Computed values

Calculations on a V_S× center (site 3 of 3) in SbS (P3̄m1, trigonal) (36-atom cell) with rev-vdW-DF2 yield a calculated highest occupied to lowest unoccupied eigenvalue gap of 0.000 eV.
With PET-OMat-S+D3(BJ) (machine-learned potential), we obtain for ordered Mg₀.₅Zn₀.₅Se (Pm, monoclinic) an elastic Debye temperature θ_D of 249.0 K.
With DFT (PBEsol), we obtain for Cu₂SnTe₃ (Cm, monoclinic) an average DOS within approximately ±0.4 eV of the Fermi level of 0.228 states/eV per atom.
With r2SCAN meta-GGA, we obtain for the (100) surface of In6GaSn2 (C2/m) (18.6 Å film) a γ_surf of 0.41 J/m².